Within rev-vdW-DF2//r2SCAN+rVV10, the reaction [C6H6N]* + RuCpEt(CO)2 → [C6H6N]Ru(C5H5)Et(CO)* + CO (RuCpEt(CO)2 = dicarbonyl(cyclopentadienyl)(ethyl)ruthenium) at a full inhibitor layer of aniline (bound by aniline → C6H6N* + ½ H2; 4.5 per nm²), less one molecule per cell, on bare TiN(100) (1.78 nm² cell) (remark: not checked against measurements; from a constrained structure, not a true saddle) is found to have a transition-state energy (relative to the separated reactants) of 2.73 eV and an activation barrier (from the adsorbed state) of 3.30 eV.

Within optB88-vdW//r2SCAN+rVV10, the reaction Ru(EtCp)2 → C14H17Ru* + H* (by C-H scission; Ru(EtCp)2 = bis(ethylcyclopentadienyl)ruthenium) at a full inhibitor layer of aniline (bound by aniline → C6H6N* + ½ H2; 3.9 per nm²) on bare (100) face of copper (1.01 nm² cell) (remark: not checked against measurements; crowded by its periodic images) is found to have an activation barrier (from the adsorbed state) of 2.97 eV.

Within transition-state theory on optB88-vdW//r2SCAN+rVV10, the reaction Si(OH)(OtBu)3 → C12H27O4Si* + H* (by O-H scission; Si(OH)(OtBu)3 = tris(tert-butoxy)(hydroxy)silane) at a full inhibitor layer of (dimethylamino)trimethylsilane (bound by SiMe3(NMe2) + H* → SiC3H9* + C2H7N; 2.8 per nm²), less one molecule per cell, on amorphous SiO2 surface bearing 4.1 OH groups per nm² (1.45 nm² cell, gas at 10 Pa) (remark: not checked against measurements; one patch of a glass that a learned potential made; the slab has a lower form; with estimated vibrations) is found to have a log10 of the rate constant of the reaction from the adsorbed state in s⁻¹ (250 °C) of -3.8.

The reaction [C2H2N3]* + HfCl4 → Cl* + [C2H2N3]HfCl3* at a full inhibitor layer of 1,2,4-triazole (bound by triazole + OH* → C2H2N3* + H2O; 4.2 per nm²) on amorphous HfO2 with 6.7 OH per nm² (1.19 nm² cell) was studied in optB88-vdW//r2SCAN+rVV10 (remark: not checked against measurements; one patch of a glass that a learned potential made), where its reaction energy (from the separated reactants to the adsorbed products) equals -1.50 eV.

MoO2Cl2 adsorbed on a full inhibitor layer of butanal (bound by butanal → C4H7O* + ½ H2; 3.8 per nm²) on bare (0001) face of ruthenium (1.57 nm² cell) was studied in transition-state theory on rev-vdW-DF2//r2SCAN+rVV10 (remark: not checked against measurements; with estimated vibrations), where its Arrhenius activation energy of molecular desorption (400 °C) equals 1.09 eV, its log10 of the rate constant of molecular desorption in s⁻¹ (250 °C) equals 6.9, its log10 of the rate constant of molecular desorption in s⁻¹ (400 °C) equals 9.3 and its log10 of the rate constant of molecular desorption in s⁻¹ (550 °C) equals 10.7.

Within transition-state theory on rev-vdW-DF2//r2SCAN+rVV10, the reaction Mo(cht)(CO)3 → Mo(cht)(CO)2* + CO* (Mo(cht)(CO)3 = tricarbonyl(cycloheptatriene)molybdenum) at a full inhibitor layer of butanethiol (bound by BuSH → C4H9S* + ½ H2; 6.1 per nm²) on bare (110) face of tungsten (1.48 nm² cell, gas at 10 Pa) (remark: not checked against measurements; from a constrained structure, not a true saddle; its electronic state is in doubt; the inhibitors move aside, over an unknown barrier; with estimated vibrations) is found to have a log10 of the rate constant of the reaction from the adsorbed state in s⁻¹ (250 °C) of -68.6.